Compound, Symmetry, Theory, Result
LaCu2GaGe, P4/nmm, r2SCAN meta-GGA, nearest neighbours (Cu–Ge) 2.44 Å; nearest neighbours (Cu–Ga) 2.49 Å; nearest neighbours (La–Ge) 3.20 Å
Ba4Ge2MgN6, No. 70, r2SCAN meta-GGA, nearest neighbours (Ge–N) 1.84 Å; nearest neighbours (Mg–N) 2.20 Å; nearest neighbours (Ba–N) 2.61 Å
CaYCuAg, F-43m, r2SCAN meta-GGA, nearest neighbours (Ca–Ag) 3.09 Å; nearest neighbours (Ca–Cu) 3.09 Å; nearest neighbours (Y–Cu) 3.09 Å
CeClMoO4, No. 14, r²SCAN+U, nearest neighbours (Mo–O) 1.74 Å; nearest neighbours (Ce–O) 2.48 Å; nearest neighbours (Ce–Cl) 2.98 Å
NbV5Mo2, I4/mmm, r2SCAN meta-GGA, nearest neighbours (Nb–V) 2.66 Å; nearest neighbours (V–Mo) 2.66 Å; nearest neighbours (V–V) 2.66 Å
C11H12Cl2N2OS, No. 2, r²SCAN+rVV10, nearest neighbours (C–Cl) 1.72 Å
Al4GaNi15, No. 123, r2SCAN meta-GGA, nearest neighbours (Ni–Al) 2.49 Å; nearest neighbours (Ni–Ni) 2.49 Å; nearest neighbours (Ni–Ga) 2.50 Å
C8H10N6O5, P21, r²SCAN+rVV10, nearest neighbours (H–O) 0.99 Å; nearest neighbours (H–N) 1.07 Å; nearest neighbours (C–H) 1.08 Å; nearest neighbours (O–N) 1.23 Å; nearest neighbours (C–N) 1.31 Å
Fe5O22P6, No. 4, r²SCAN+U, nearest neighbours (P–O) 1.50 Å; nearest neighbours (Fe–O) 1.89 Å
Mo2O11P2, No. 11, r2SCAN meta-GGA, nearest neighbours (P–O) 1.49 Å; nearest neighbours (Mo–O) 1.65 Å
SrCa2, Pmmn, r2SCAN meta-GGA, nearest neighbours (Ca–Ca) 3.83 Å; nearest neighbours (Sr–Ca) 4.03 Å
Ag4Al2Sc3, No. 12, r2SCAN meta-GGA, nearest neighbours (Ag–Al) 2.58 Å; nearest neighbours (Sc–Ag) 3.00 Å
YInTe2, C2/m, r²SCAN+rVV10, nearest neighbours (Y–Te) 3.07 Å; nearest neighbours (In–Te) 3.16 Å
Cd3Lu, No. 63, r2SCAN meta-GGA, nearest neighbours (Cd–Cd) 2.96 Å; nearest neighbours (Lu–Cd) 3.13 Å
AgCaMg3, No. 65, r2SCAN meta-GGA, nearest neighbours (Mg–Ag) 2.72 Å; nearest neighbours (Ca–Ag) 3.15 Å
Mn3SnZr2, No. 194, r2SCAN meta-GGA, nearest neighbours (Mn–Mn) 2.58 Å; nearest neighbours (Mn–Sn) 2.72 Å; nearest neighbours (Zr–Mn) 3.02 Å
AgCa2Cu3Sn4, No. 115, r2SCAN meta-GGA, nearest neighbours (Cu–Sn) 2.52 Å; nearest neighbours (Ag–Sn) 2.69 Å; nearest neighbours (Ca–Sn) 3.35 Å
C18H12F4N2S2, No. 14, r²SCAN+rVV10, nearest neighbours (C–H) 1.08 Å; nearest neighbours (C–N) 1.28 Å; nearest neighbours (C–F) 1.34 Å; nearest neighbours (C–C) 1.37 Å; nearest neighbours (C–S) 1.71 Å
Ag2As2K3Na, No. 6, r²SCAN+rVV10, nearest neighbours (Ag–As) 2.53 Å; nearest neighbours (Na–As) 3.13 Å; nearest neighbours (K–As) 3.26 Å; nearest neighbours (K–K) 3.33 Å; nearest neighbours (K–Na) 3.34 Å
PtRu2Sc8, No. 44, r2SCAN meta-GGA, nearest neighbours (Sc–Pt) 2.62 Å; nearest neighbours (Sc–Ru) 2.62 Å
AlCoTiV, No. 216, r2SCAN meta-GGA, nearest neighbours (Co–Al) 2.60 Å; nearest neighbours (Ti–V) 2.60 Å; nearest neighbours (V–Al) 2.60 Å
As5Te7I, Cm, r²SCAN+rVV10, nearest neighbours (As–Te) 2.64 Å; nearest neighbours (As–I) 2.68 Å
LiPuRbTe3, No. 63, r²SCAN+rVV10, nearest neighbours (Li–Te) 2.73 Å; nearest neighbours (Pu–Te) 3.06 Å; nearest neighbours (Rb–Te) 3.64 Å
cubic Laves phase Al2Sr, -, r2SCAN meta-GGA, nearest neighbours (Al–Al) 2.92 Å; nearest neighbours (Sr–Al) 3.43 Å
GaIrNi2, No. 216, r2SCAN meta-GGA, nearest neighbours (Ni–Ga) 2.52 Å; nearest neighbours (Ni–Ir) 2.52 Å; nearest neighbours (Ni–Ni) 2.52 Å
C14 Co2Nb, -, r2SCAN meta-GGA, nearest neighbours (Co–Co) 2.36 Å; nearest neighbours (Nb–Co) 2.80 Å
Cr2P3, No. 12, r2SCAN meta-GGA, nearest neighbours (P–P) 2.20 Å; nearest neighbours (Cr–P) 2.31 Å
Au14CuPd, No. 123, r2SCAN meta-GGA, nearest neighbours (Cu–Au) 2.84 Å; nearest neighbours (Au–Au) 2.85 Å; nearest neighbours (Pd–Au) 2.86 Å
CoSiTa, No. 62, r2SCAN meta-GGA, nearest neighbours (Co–Si) 2.27 Å; nearest neighbours (Ta–Si) 2.61 Å
Li2MgO6Rh2, No. 12, r2SCAN meta-GGA, nearest neighbours (Rh–O) 1.99 Å; nearest neighbours (Mg–O) 2.04 Å; nearest neighbours (Li–O) 2.09 Å
C2CoLa, No. 76, r2SCAN meta-GGA, nearest neighbours (C–C) 1.36 Å; nearest neighbours (Co–C) 1.95 Å; nearest neighbours (La–C) 2.74 Å
GeNb12Sn3, No. 47, r2SCAN meta-GGA, nearest neighbours (Nb–Nb) 2.53 Å; nearest neighbours (Nb–Ge) 2.86 Å; nearest neighbours (Nb–Sn) 2.94 Å